{"compound": "Ba2Sc2AsP", "space_group": "Imma", "method": "GGA-PBEsol", "frequency of the lowest Γ-point optical mode (negative values denote imaginary frequencies) [cm^-1]": 51.34}
{"compound": "NaAg3Br3I", "space_group": "P4/mmm", "method": "HSE", "mass per unit volume [g cm⁻³]": 5.575, "average nearest-neighbor distance [angstrom]": 2.943, "unit-cell parameter a [angstrom]": 5.887, "lattice parameter c [angstrom]": 6.130, "mean bond length at the Na site for 6-fold coordination [angstrom]": 2.984, "mean bond length at the Ag site for 6-fold coordination [angstrom]": 2.984}
{"compound": "Co2RhAl", "space_group": "P4/mmm", "method": "HISS", "remark": "doubtful: the cell is unstable against strain in DFT", "c11 [GPa]": -67.74, "c12 [GPa]": 377.4, "c13 [GPa]": 77.53, "c33 [GPa]": 64.24, "c44 [GPa]": -39.42}
{"compound": "KLaSe2", "space_group": "P6_3/mmc", "method": "r²SCAN+D3(BJ)-ATM", "hole effective mass (harmonic mean over directions) [m_0]": 1.164}
{"compound": "Ta2Ni", "space_group": "Fmmm", "method": "GGA-PBEsol", "DOS within ~0.2 eV of EF [states/eV per atom]": 0.844, "Fermi velocity averaged over the Fermi surface [10⁵ m/s]": 4.210}
{"compound": "Al2TeSeAt2", "space_group": "P-1", "method": "DFT-LDA", "V/N [Å^3/atom]": 34.1}
{"compound": "beta-cristobalite silicon(IV) oxide", "space_group": "I-42d", "system": "under biaxial strain of +4.5% in the (110) plane, other dimensions fixed", "method": "GW (G0W0 from PBE)", "calculated energy gap [eV]": 8.48, "expt.": "unstrained SiO2 (quartz, P3121): band gap = 9.0 eV (approximate)"}
{"compound": "InGa4P3Sb2", "space_group": "R3m", "method": "HSE", "formation energy from the elements [eV/atom]": -0.30}
{"compound": "Ti6CSb2", "space_group": "P-62m", "method": "r²SCAN", "remark": "doubtful", "bulk resistivity at room temperature [μΩ·cm]": 196.4}
{"compound": "MgLaAgSi2", "space_group": "I-4m2", "method": "DFT-LDA", "formation energy from the elements [eV/atom]": -0.53}
{"compound": "CaBiBO4", "space_group": "C2/m", "method": "PBEsol+D3", "V/N [Å^3/atom]": 12.2}
{"compound": "MgCd2Hg2Te5", "space_group": "R3m", "system": "ε_biax = +2% in the (0001) plane", "method": "PET-OMat-S+D3(BJ) (machine-learned potential)", "remark": "without LO-TO splitting", "highest Γ-point phonon frequency [cm^-1]": 254}
{"compound": "Sc3Hf2ZrP6", "space_group": "C2/m", "method": "GGA-PBEsol", "longitudinal sound speed in the polycrystalline material [km s⁻¹]": 6.191, "polycrystalline transverse sound velocity [km s⁻¹]": 3.604, "θD from elastic constants [K]": 456.3}
{"compound": "CaMn2P2", "space_group": "P-3m1", "system": "uniaxial strain ε = +1.5% along [0001]", "method": "r²SCAN", "V/N [Å^3/atom]": 17.9}
{"compound": "LiGaSeS", "space_group": "I2_12_12_1", "method": "HSE", "calculated energy gap [eV]": 3.66}
{"compound": "Ag2GaAl2", "space_group": "P2/m", "method": "vdW-DF-cx", "remark": "doubtful: it includes the strain energy of another functional's geometry", "formation energy from the elements [eV/atom]": 0.09}
{"compound": "BaAuMg2Si", "space_group": "I4mm", "method": "r²SCAN", "V/N [Å^3/atom]": 24.5}
{"compound": "Ni5Al", "space_group": "Cmmm", "system": "-3% uniaxial strain along [001]", "method": "DFT-LDA", "magnetization M [Bohr magnetons per atom]": 0.20}
{"compound": "Nb3Ti4Mo", "space_group": "P4/mmm", "method": "optB88-vdW", "DOS within ~0.2 eV of EF [states/eV per atom]": 1.913}
{"compound": "ferroelectric LiNbO3", "space_group": "R3c", "system": "+1% biaxial strain in the (0001) plane", "method": "r²SCAN", "static relative permittivity": 35.9, "expt.": "unstrained LiNbO3 (R3c): static permittivity = 28 (single crystal, along polar axis)"}
{"compound": "Sc5FeSe6", "space_group": "P-31m", "system": "fixed Sc5FeTe6 cell", "method": "GGA-PBEsol", "average nearest-neighbor distance [angstrom]": 2.870, "mean distance d_avg of the 6 nearest atoms from the Se site [angstrom]": 2.881}
{"compound": "Cu3AsS4", "space_group": "P-43m", "system": "under biaxial strain of +2.4% in the (001) plane, other dimensions fixed", "method": "revTPSS", "DOS within ~0.2 eV of EF [states/eV per atom]": 0.361}
{"compound": "PbGe3Si", "space_group": "Imm2", "method": "r²SCAN+rVV10", "formation energy from the elements [eV/atom]": 0.18}
{"compound": "Pb2MgCrO6", "space_group": "I4/m", "method": "GGA-PBEsol", "frequency of the lowest Γ-point optical mode (negative values denote imaginary frequencies) [cm^-1]": -78.59}
{"compound": "lithium zinc phosphide (LiZnP)", "space_group": "F-43m", "method": "GGA-PBEsol", "Hill-averaged shear modulus GH [GPa]": 55.78, "Hill-averaged Young's modulus [GPa]": 132.8, "c11 [GPa]": 136.9, "c12 [GPa]": 38.76, "c44 [GPa]": 60.76}
{"compound": "TaPtGe", "space_group": "P21/m", "system": "on the lattice of VPtGe", "method": "GGA-PBEsol", "remark": "without LO-TO splitting", "highest Γ-point phonon frequency [cm^-1]": 286}
{"compound": "ZnHgS2", "space_group": "Pmn2_1", "system": "ε_biax = +0.75% in the (001) plane", "method": "r²SCAN", "V/N [Å^3/atom]": 23.5}
{"compound": "Ni2AgSn", "space_group": "Cmcm", "method": "r²SCAN", "mass per unit volume [g cm⁻³]": 9.875, "average nearest-neighbor distance [angstrom]": 2.584, "unit-cell parameter a [angstrom]": 6.207, "b-axis lattice constant [angstrom]": 8.683, "lattice parameter c [angstrom]": 4.293, "mean distance d_avg of the 14 nearest atoms from the Ag site [angstrom]": 2.840}
{"compound": "Hf4CuZnN2", "space_group": "P-6m2", "method": "PET-MAD-S 1.6 (machine-learned potential)", "Hill-averaged shear modulus GH [GPa]": 77.26, "Hill-averaged Young's modulus [GPa]": 196.0, "c11 [GPa]": 271.5, "c12 [GPa]": 75.55, "c13 [GPa]": 92.51, "c33 [GPa]": 208.8}
{"compound": "Ca2Rh3Ni", "space_group": "R-3m", "method": "HSE", "calculated energy gap [eV]": 0.00}
{"compound": "lunar caustic (AgNO3)", "space_group": "R-3c", "system": "applied [0001]–[11-20] shear of +3%", "method": "PET-OMat-S+D3(BJ) (machine-learned potential)", "strain-induced change in total energy [meV per atom]": 0.409, "shearing stress [GPa]": 0.322}
{"compound": "Ru2Al7", "space_group": "P-31m", "method": "r²SCAN", "remark": "doubtful", "ρab (phonon-limited, 300 K) [μΩ·cm]": 25.80, "λe-ph": 0.511}